First-principles data

PBEsol predicts that Ca2PtAu in P21/m, No. 11 has a Debye temperature (elastic) of 203.5 K.